DFT results

When a 2D form of MoSe2 is calculated with r2SCAN meta-GGA, the electron affinity χ is 4.0 eV.